DFT results

compound & space group & system & theory & M_tot per cell [μB] & maximum atom-resolved spin moment [μB] \\
\hline
orthorhombic GeSiO4 & Pmn2_1, No. 31 & N substitutional on O (next to 1 Ge and 2 Si), 6.25% N & LDA & 1 & 0.293 \\
θ-Al2O3 & C2/m, No. 12 & neutral Al-site vacancy (6-fold site), 30-atom cell & r2SCAN+D3(BJ)-ATM & 3 & 0.605 \\
GeSi3O8 & C2 & Al substituting for Si (site 1 of 2), 1 in 6 & LAK & 1 & 0.171 \\
calcite CaCO3 & R-3c & Cu substituting for Ca, 16.7% Cu & GGA-PBEsol & 1 & 0.619 \\